Q: What does r²SCAN+rVV10 give for the neutral silver vacancy in Ag2HgGeTeS3 (#8)?
A: The change of the net moment by a vacancy is 0.00 μB.

Task: estimate the r2SCAN meta-GGA result for MgB (#166).
Answer: volume 12.6 Å³/atom

Task: estimate the r²SCAN+rVV10 result for Cd(SeH)Br (P63mc).
Answer: shear modulus 5 GPa and Young's modulus 14 GPa

Q: What does r2SCAN meta-GGA give for a Zr4GaN2(130) slab (#63) (remark: on (130), next to Zr)?
A: The barrier to splitting adsorbed H2 in r2SCAN is 0.22 eV and the transition-state energy for splitting H2 in r2SCAN is -0.17 eV.

Task: estimate the r2SCAN meta-GGA result for a CoNi3Si4(010) slab (#6) (remark: on the NiSi side of (010), with the saddle 0.47 eV below the gas).
Answer: barrier to splitting gaseous NH3 in r2SCAN 0.00 eV

Task: estimate the r²SCAN+U result for the (111) surface of double perovskite Ba2NiMoO6 (Fm-3m).
Answer: surface energy 1.04 J/m2

Task: estimate the HSE06, on the structure from r²SCAN result for monoclinic RbTaO3 (#12).
Answer: electronic permittivity in HSE06 3.31

Task: estimate the r2SCAN meta-GGA result for the neutral bismuth vacancy in BiScTe3 (#160).
Answer: change of the net moment by a vacancy 0.00 μB

Task: estimate the r2SCAN meta-GGA result for Ti18Pt42O (#12) (no spin).
Answer: volume 15.2 Å³/atom

Q: What does the study of adsorption in HSE06+D4 (starting from r²SCAN's structures) give for a MgZrAu4(11-2) slab (#12)?
A: The adsorption energy of H by HSE06+D4 is -0.35 eV, the adsorption energy of S by HSE06+D4 is -1.75 eV and the adsorption energy of H less that of S by HSE06+D4 is 1.40 eV.

Q: What does r2SCAN meta-GGA give for a Lu3SbO7(011) slab (#63)?
A: The surface energy is 1.10 J/m2.

Q: What does r2SCAN meta-GGA give for ScIr2O6 (P-31m)?
A: The formation energy is -1.60 eV/atom.